crystal; space group; theory; computed band gap Eg [eV]; experiment
Bi2K; No. 227; LAK; 0.00; band gap = 0 eV (a metal, no gap)